Simulation summary

| formula | space group | functional | result |
|---|---|---|---|
| calcium yttrium copper sulfide (CaYCuS3) | Pnma | r²SCAN | nearest neighbours (Cu–S) 2.30 Å; nearest neighbours (Y–S) 2.70 Å; nearest neighbours (Ca–S) 2.88 Å |
| Pd4Zn3Al2 | C2/m | r²SCAN | nearest neighbours (Zn–Zn) 2.51 Å; nearest neighbours (Pd–Al) 2.55 Å; nearest neighbours (Pd–Zn) 2.60 Å |
| Heusler Ni2TaAl | - | r²SCAN | nearest neighbours (Ni–Al) 2.57 Å; nearest neighbours (Ni–Ta) 2.57 Å |
| Ca3Ni4Zn4 intermetallic | I-43m | r²SCAN | nearest neighbours (Ni–Zn) 2.33 Å; nearest neighbours (Ca–Zn) 3.02 Å |
| Li2NpMoO6 | R3 | r²SCAN | nearest neighbours (Mo–O) 1.86 Å; nearest neighbours (Li–O) 1.95 Å; nearest neighbours (Np–O) 2.16 Å |
| CsCoCl3·2H2O | Pcca | r2SCAN+U | nearest neighbours (O–H) 0.98 Å; nearest neighbours (Co–O) 2.10 Å; nearest neighbours (H–Cl) 2.16 Å; nearest neighbours (Co–Cl) 2.46 Å; nearest neighbours (Cs–Cl) 3.47 Å |
| Ti6MoAl5 intermetallic | Cmmm | r²SCAN | nearest neighbours (Ti–Al) 2.68 Å; nearest neighbours (Ti–Mo) 2.73 Å |
| Np1 P2 S7 | Fddd | r2SCAN+rVV10 | nearest neighbours (P–S) 2.01 Å; nearest neighbours (Np–S) 2.78 Å |
| C18H14FNO3S | P-1 | r2SCAN+rVV10 | nearest neighbours (H–N) 1.02 Å; nearest neighbours (C–H) 1.08 Å; nearest neighbours (C–F) 1.34 Å; nearest neighbours (C–O) 1.37 Å; nearest neighbours (C–C) 1.38 Å; nearest neighbours (O–S) 1.43 Å |
| FeRh3 intermetallic | P63/mmc | r²SCAN | nearest neighbours (Fe–Rh) 2.65 Å |
| BaZn4Sn12 intermetallic | Im-3 | r²SCAN | nearest neighbours (Zn–Sn) 2.75 Å; nearest neighbours (Ba–Sn) 3.71 Å |
| LaYGaSn intermetallic | Amm2 | r²SCAN | nearest neighbours (Ga–Sn) 2.78 Å; nearest neighbours (La–Ga) 3.20 Å; nearest neighbours (Y–Sn) 3.21 Å |
| C15H8Cl5NO | P-1 | r2SCAN+rVV10 | nearest neighbours (C–H) 1.08 Å; nearest neighbours (C–N) 1.15 Å; nearest neighbours (C–O) 1.36 Å; nearest neighbours (C–C) 1.39 Å; nearest neighbours (C–Cl) 1.71 Å |
| K2ZnAt4O12·2H2O | C2 | r²SCAN | nearest neighbours (O–H) 1.00 Å; nearest neighbours (At–O) 1.93 Å; nearest neighbours (Zn–O) 1.98 Å; nearest neighbours (K–O) 2.69 Å |
| lithium cerium uranium fluoride (Li2CeUF8) | I-4 | r2SCAN+U | nearest neighbours (Li–F) 1.89 Å; nearest neighbours (Ce–F) 2.38 Å; nearest neighbours (U–F) 2.39 Å |
| lanthanum | R-3m | r²SCAN | nearest neighbours (La–La) 3.70 Å |